Calculated properties

When tetragonal ScSr2O3F [P4/nmm] is calculated with r2SCAN, the hole mass (in the ab plane) is 1.2 m_e.